First-principles data

At the DFT (r2SCAN) level, Y4MnFe3O12 (space group P21/c, No. 14) (remark: not an altermagnet) shows a maximum spin polarization of the current over all directions of 0.00 %, a maximum altermagnetic splitting ΔE_max of 0.00 eV and an average altermagnetic spin splitting of 0.000 eV.
At the DFT (r2SCAN) level, LiHgPb2 (space group Pmma, No. 51) shows an average volume per atom of 25 Å^3/atom.
According to r2SCAN+U, CaNiO2 (space group R-3m) has a calculated minimum direct band gap of 4.02 eV.
According to DFT (r2SCAN), Nd2PdPb (space group Pmn21, No. 31) has an average volume per atom of 28 Å^3/atom.